Calculated properties

* triclinic NSe2O (space group #2), at 1 GPa: HSE06+D3(BJ) (remark: without LO-TO splitting) highest phonon wavenumber at q = 0 (without LO–TO splitting) 903 1/cm
* CdB2PbO6 (space group R-3): r²SCAN (remark: without LO-TO splitting) highest phonon wavenumber at q = 0 (without LO–TO splitting) 1223 1/cm